Simulation summary

formula	space group	theory	calculated onset above band gap [eV]	onset of direct absorption at 10 per μm [eV]	direct absorption at 589 nm [per μm]	efficiency of an ideal solar cell 0.5 μm thick by direct absorption [%]
potassium plutonium hafnium selenide (K₂Pu₂HfSe₆)	C2/m	r2SCAN+rVV10 shifted to the HSE06 gap	0.09	2.89	0.00	15.7
O₂Rb₆Se	C2/m	r2SCAN+rVV10 shifted to the HSE06 gap	0.29	2.80	4.2	23.4
RbMgPuTe3	P21/m	r2SCAN+rVV10 shifted to the HSE06 gap	0.45	3.22	0.00	12.9
sodium silver fluoride (Na₂AgF₆)	P2₁/c	r2SCAN shifted to the HSE06 gap	0.31	3.86	0.00	4.1
AuBaLaSSe₂	Cmcm	r2SCAN+rVV10 shifted to the HSE06 gap	0.34	3.01	0.00	12.2
barium tantalum oxide (Ba₂TaO₅)	Pnma	r2SCAN shifted to the HSE06 gap	0.09	2.56	0.00	15.4
Li2BaSrAsP	P3m1	r2SCAN shifted to the HSE06 gap	0.17	2.36	3.5	23.6
Cl₂F₄NaV	C2/m	r2SCAN shifted to the HSE06 gap	0.00	2.65	0.00	10.0